TiZrO4 (Pmmn) by DFT (LDA) -> ΔH_f -3.54 eV per atom [experiment: TiZrO4 (Pbcn): formation enthalpy = -2024.1 kJ/mol (298 K)]
PbSi5N8 (Pm, No. 6) by DFT-PBE -> ΔH_f -0.55 eV per atom